| compound | system | theory | remark | result |
|---|---|---|---|---|
| regular Si-Ge bond near the interface of SiO2 on Ge(001) | 0.2 Å into the amorphous SiO2 from interface 2, total charge 0, reaction: Si-Ge + H2 → Si-H + H-Ge | r2SCAN+rVV10 + transition-state theory with a kT/h prefactor | one path at one site in one model; not checked against measurements | log10 of the ZPE-corrected reverse rate constant in s⁻¹ at 125 °C -1.7; log10 of the ZPE-corrected reverse rate constant in s⁻¹ at 400 °C 4.5 |
| amorphous Si3N4 with 4.3 NH2 and 4.3 NH per nm² | reaction MoOF4 → MoOF3* + F*, 1.16 nm² cell | rev-vdW-DF2//r2SCAN+rVV10 | r2SCAN+rVV10 missed its lab check on barriers; its edge-sharing tetrahedra may be unusually reactive; one patch of a glass that a learned potential made; the slab has a lower form | saddle-point energy relative to the isolated reactants -0.27 eV |
| surface reaction cyclo[C(CH<sub>2</sub>CH<sub>3</sub>)(SiI<sub>3</sub>)CHCHCHCH](ads) → EtCp(ads) + SiI<sub>3</sub>(ads) on Ni-terminated δ-Ni<sub>2</sub>Si(100) (b < a < c setting) | - | harmonic transition-state theory on RPBE//rev-vdW-DF2 | the path may rise further; only an estimate, as no saddle converged; further bonds break past the saddle | log10 of the forward rate constant in s⁻¹ at 200 °C 5.6; log10 of the forward rate constant in s⁻¹ at 300 °C 6.7; log10 of the forward rate constant in s⁻¹ at 400 °C 7.5; log10 of the reverse rate coefficient in s⁻¹ per surface site at 300 °C, for unit coverages of the reacting species -11.4; log10 of the reaction probability per gas-surface collision at 300 °C -10.5 |
| densified vitreous SiO<sub>2</sub> | one CO2 molecule, at one cell's bottleneck, in a ring of 10 Si and 10 O atoms, centred 1.97 Å from the nearest atom of the undisturbed glass, closest contact O to O 2.47 Å | PBE0-D3(BJ) on r2SCAN+rVV10 geometries | not checked against measurements; the glass is a bond-switching model | permeation barrier (highest point on the lowest-barrier path through the glass, relative to the free gas) 1.94 eV; bottleneck energy of the easiest diffusion path through the glass, relative to the most stable site 2.12 eV |